Simulation summary

DFT-HSE06 run on Ba3Hf3AsP5 [Cm] finished: calculated energy gap = 0.00 eV
M06-SX run on sodium copper chloride Na2CuCl3 [I4/mmm, No. 139] finished: calculated energy gap = 3.72 eV